DFT results

perovskite BaTiO3:La,Al (6 La_Ba + 6 Al_Ti per 8 f.u.), single quasirandom atomic arrangement, relaxed to σij = 0 by DFT (LDA) (remark: not checked against measurements) → total energy relative to the perovskite end members (0.25 BaTiO3 + 0.75 LaAlO3) 103.7 meV per formula unit